| Compound | Symmetry | Functional | Result |
|---|---|---|---|
| Al<sub>2</sub>In<sub>3</sub>N<sub>4</sub>Sb | Imm2 | HSE06 | volume 17.6 Å³ per atom |
| Cd4SSeTe2 | I-42m | r2SCAN+D3(BJ)-ATM | hole mass (harmonic mean over directions) 0.236 m_e |